At the DFT (r2SCAN) level, rhombohedral BSiPN4 [R3] shows an electron effective mass m* of 1.55 mₑ.
According to PET-OMat-S (machine-learned potential), cubic Zr2MoAu [Fm-3m] ((001) biaxial strain, ε_∥ = +3%, ε_⊥ = 0) (remark: without LO-TO splitting) has a highest optical phonon frequency at Γ of 179 1/cm.
At the PET-OMat-S (machine-learned potential) level, trigonal Sr2CaO3 [P-3m1] (remark: without LO-TO splitting) shows a highest optical phonon frequency at Γ of 449 1/cm.
According to WC+SOC, γ-molybdenum monocarbide [P-6m2] (+2% (0001) biaxial strain) has a DOS near E_F (about ±0.2 eV) of 0.230 states/eV per atom and an average Fermi velocity of 5.457 10⁵ m/s.
At the DFT-LDA level, Hf2ZrTi3N6 [C2/m] (at 12 GPa) shows a DOS near E_F (about ±0.4 eV) of 0.354 states/eV per atom.
According to hybrid DFT (HSE06), monoclinic InGaAl2Sb4 [Cm] has an average distance between Sb and its 4 nearest neighbours of 2.710 Å.
At the DFT (r2SCAN) level, CaTiGa [P4/nmm] shows a DOS near E_F (about ±0.2 eV) of 0.577 states/eV per atom, a Drude ħω_p (rms average over x, y and z) of 2.580 eV, a Drude ħω_p (ab-plane component) of 2.937 eV, an unscreened plasma frequency along c of 1.650 eV, a ρ_0λ averaged over transport directions of 25.00 10⁻¹⁶ Ω m² and a ρλ figure of merit for basal-plane transport of 19.12 10⁻¹⁶ Ω m².
At the B3LYP level, monoclinic Zn3SiGe2P6 [C2] shows an average volume per atom of 20.5 Å3/atom.
At the SevenNet-0 (machine-learned potential) level, tetragonal LiAgMoO4 [I-4] shows a lowest optical-branch frequency at the BZ center (negative for an imaginary mode) of 55.56 1/cm.
According to r2SCAN+D4, monoclinic BaHBrCl [Pm] (+1% (001) biaxial strain) has a static k value of 8.1.
At the hybrid DFT (HSE06) level, MnFe2In3 [Cmmm] shows a ΔE_f of 0.07 eV per atom.
At the hybrid DFT (HSE06) level, CdHgZn2Se4 [P3m1] (at 4 GPa) shows a ΔV/V_0 of -6.214 %.